## LiPd2Ag3 [Cmmm]
r2SCAN+rVV10 results
average volume per atom: 15.5 Å³/atom